Ga₃AlPAs₃ in Amm2, no. 38, biaxially strained by +1.5% in the (001) plane by HSE06 (remark: without LO-TO splitting) => highest optical phonon frequency at Γ 373 cm-1
InGa₃As₄ in Amm2, no. 38 by PBEsol (remark: without LO-TO splitting) => highest optical phonon frequency at Γ 252 cm-1
Ti3Ir2NiGa2Al in Amm2 by SevenNet-0 (machine-learned potential) => bulk modulus B 141 GPa
K₃H₂Br in P3̄m1, no. 164 by TASK => computed band gap 6.58 eV
KHO in Cmc21 by HSE06+BSE => exciton binding energy (lowest direct state) 1.024 eV, E_opt (first bright exciton) 4.871 eV, n(589 nm) with excitonic effects 1.674; vs lab value: KHO (P21/m): refractive index = 1.486 (at 589 nm, least principal value)
YSc2GaN4 in Pm, on the lattice of YIn2GaN4 by r²SCAN => computed smallest valence-to-conduction band gap at the same k-point 2.863 eV
3R-molybdenum diselenide, uniaxial strain ε = -0.75% along [112̄0] by HSE06+D3(BJ) => computed smallest valence-to-conduction band gap at the same k-point 1.942 eV; vs lab value: unstrained MoSe2 (2H, P63/mmc): smallest direct gap = 1.6 eV
elpasolite Rb2KGaF6 in Fm-3m by LDA => computed smallest valence-to-conduction band gap at the same k-point 5.714 eV
Ba3B2Sn3O12 in P-62m by PBEsol => average volume per atom 13.8 Å³/atom
BaSrPtI in P21/m by MACE-MPA-0 (machine-learned potential) => lowest Γ-point phonon frequency excluding acoustic modes (imaginary reported as negative) 34.19 cm-1
HfV₂S₄Se₂ in P3̄m1, no. 164 by r2SCAN+rVV10 (remark: without LO-TO splitting) => highest optical phonon frequency at Γ 357 cm-1
BaCaMg₂Au₄Sn₂ in C222, no. 21 by HSE12s => DOS near EF (about ±0.4 eV) 0.433 states/eV per atom